formula; case; functional; remark; binding energy (positive if bound) relative to interstitial F 7.2 Å into the 4H-SiC (Fermi level at the VBM of 4H-SiC) [eV]; binding energy (positive if bound) relative to interstitial F 7.2 Å into the 4H-SiC (Fermi level at mid-gap of 4H-SiC) [eV]; binding energy (positive if bound) relative to interstitial F 7.2 Å into the 4H-SiC (Fermi level at the CBM of 4H-SiC) [eV]
C dangling bond (backed by three C, a C on a Si site of the top layer) with added F near the interface of SiO2 on the polar faces of 4H-SiC (model 4); Si-face (0001) 4H-SiC under study at interface 1 with SiO2, defect depth 1.1 Å in the 4H-SiC; r2SCAN; "one site in one model; the site was built around H, so may be tight; a lower structure may be missing; not checked against measurements"; 3.54; 4.55; 3.25